Simulation summary

Crystal  Space group  Method  Remark  Mixing energy relative to SrIn2S4 and SrAl2S4 in the Cccm structure [meV/atom]
strontium aluminum indium sulfide SrAlInS4  Ama2  DFT-HSE06  doubtful: it includes the strain energy of another functional's geometry  6.476